Simulation summary

gas-phase dissociative electron attachment e⁻ + ZnMeI → ZnMe⁻ + I | B2GP-PLYP-D3(BJ)//ωB97X-D3(BJ) (remark: not checked against measurements) | 0 K thermochemical limit for the reaction 2.69 eV
amorphous WN | DFT-r2SCAN (remark: not checked against measurements; a learned potential made the glass) | density 14.01 g/cm³ | rough bulk modulus 280 GPa
bixbyite indium oxide (No. 206), pair made of a vacancy on the In sublattice and Sn substituting for In, charge -1, spin 1/2, on the In site with 6 O at a mean 2.18 Å and the In site with 6 O at a mean 2.19 Å, about C1 symmetry, nucleus: In with 6 O at 2.16 to 2.20 Å, 2.2 Å from the atom with the most spin | DFT-HSE06 (remark: this charge is never the stable one) | ¹¹⁵In nuclear quadrupole coupling constant 171 MHz | η 0.14 | Voronoi atomic spin population ρ -0.006 electrons | local s-channel spin population (PAW-sphere projection) -0.006 electrons | integrated p spin density inside the atomic PAW sphere -0.006 electrons | d contribution to the site's PAW-sphere spin magnetisation 0.003 electrons
glassy InGaZnO4, Zn atom (bonded to 5 O; 2.29 Å from the defect) at interstitial H (charge +1; as a hydroxyl; nearest metals Zn at 2.3 Å, Ga at 2.5 Å, Zn at 2.6 Å, Ga at 2.7 Å and Zn at 3.4 Å) | DFT-r2SCAN (remark: such values missed their lab check; a learned potential made the glass) | nuclear quadrupole coupling constant C_Q of ⁶⁷Zn 13.9 MHz | quadrupole asymmetry parameter η 0.62